Simulation summary

A surface Mo atom (bonded to H and 10 Mo, and to S of the adsorbate; 0.1 Å above the adsorbate-free surface's top heavy atom) beside the adsorbed product of the step EtSH → SEt* + H* (EtSH dissociates at a bond to H) on bare (110)-oriented molybdenum surface (coverage 0.89 × 10¹⁴ cm⁻²) was studied in r²SCAN+rVV10 (remark: the product may have lower forms), where its length of the Mo–H bond equals 1.91 Å, its minimum bond distance r_min(Mo–Mo) equals 2.70 Å, its largest bond length d(Mo–Mo) equals 3.16 Å and its d(Mo–S_ads) equals 2.47 Å.